First-principles data

TiAl2 [Cmmm, no. 65], uniaxially strained by +1.5% along [001] by WC => D(E) averaged from about 0.2 eV below to about 0.2 eV above EF 0.441 states/eV per atom
ScVSiGe [Pmc21] by rVV10 => D(E) averaged from about 0.2 eV below to about 0.2 eV above EF 0.403 states/eV per atom
CsLaZr2Se6 [P-6m2, no. 187] by PBEsol => D(E) averaged from about 0.2 eV below to about 0.2 eV above EF 0.289 states/eV per atom
PdPt2 [P-3m1, no. 164], constrained to the PdNi2 lattice by LDA => D(E) averaged from about 0.2 eV below to about 0.2 eV above EF 1.342 states/eV per atom, mean Fermi speed 4.476 10⁵ m/s